First-principles data

According to r2SCAN meta-GGA, a (11$\bar{2}$0) slab of BeCd$_{2}$ZnS$_{4}$ (beryllium cadmium zinc sulfide) (R3m, #160) (7.7 Å slab) has an ionization potential (IP) of 6.34 eV.